First-principles data

Compound; Space group; Theory; Result
SmTl; Cmcm; PBE; heat of formation -0.35 eV atom⁻¹
Sb1 Ti2; No. 139; r2SCAN; "maximum local magnetic moment 0.58 μB; net magnetization 0.00 T; spin polarization ratio at the Fermi energy (absolute value) 0.0 %; energy by which FM order is favored over the best competing order -14 meV per magnetic atom"
Hg2 U1 Zn2; No. 139; PBE; "maximum local magnetic moment 2.71 μB; net magnetization 0.00 T; spin polarization ratio at the Fermi energy (absolute value) 0.0 %; energy by which FM order is favored over the best competing order -8.6 meV per magnetic atom"
K2 O2 Rh1; No. 71; HSE06; bandgap calculated with the HSE06 hybrid functional 1.66 eV